{"formula": "Fe2PtPdNi2", "sg": "P4/mmm, tetragonal", "xc": "PBEsol+DMFT", "largest lasting moment of a d shell in the paramagnet [μB]": 2.639, "largest instantaneous moment of a d shell [μB]": 2.834}
{"formula": "Hf3Ir2RhAl3", "sg": "P-62m, hexagonal", "case": "(10-10) facet, 12.4 Å film", "xc": "DFT (LDA)", "density of states within about 0.2 eV of the Fermi level [states/eV per atom]": 0.636}